Calculations on RbKNaAs [P63mc] with DFT-LDA yield an elastic constant C33 of 28.40 GPa, an elastic constant C44 of 9.77 GPa, a Poisson's ratio (Hill average) of 0.253, a longitudinal speed of sound in a polycrystal of 3.355 km/s, a transverse speed of sound in a polycrystal of 1.929 km/s and an elastic Debye temperature of 202.5 K.
With PET-OMAD-S (machine-learned potential), we obtain for In2AlP2As [P3m1, trigonal] a lowest optical phonon at the zone centre (negative if imaginary) of 31.00 cm⁻¹.